First-principles data

r2SCAN with half a core hole gives an O atom (neighbours Ga at 1.82 Å (which has 4 O), In at 2.12 Å (6 O), In at 2.19 Å (5 O)) in amorphous mixed oxide of indium, gallium and zinc in the atomic proportions 1:2:1 (pristine structure from quench run 8, 1 eV line broadening, absolute energy scale set by the measured peak of ZnO) (remark: not checked against measurements; a learned potential made the glass) a peak cross-section of the O K-edge absorption (1st of 3 peaks) of 0.90 Mb, a peak cross-section of the O K-edge absorption (2nd of 3 peaks) of 1.09 Mb and a peak cross-section of the O K-edge absorption (3rd of 3 peaks) of 0.45 Mb.
DFT-LDA predicts that polar Pca2₁ Hf$_{0.5}$Zr$_{0.5}$O$_2$ containing Ga on 12.5% of cation sites together with compensating O-site vacancies on 3.12% of O sites (film constrained in plane to the (001) net of the polar phase, biaxially strained by -2%, own lowest-energy orientation, alloy modeled by one Hf$_{14}$Zr$_{14}$Ga$_4$O$_{62}$ SQS) (remark: not checked against measurements) has an energy relative to the polar Pca21 film of -22.3 meV per formula unit.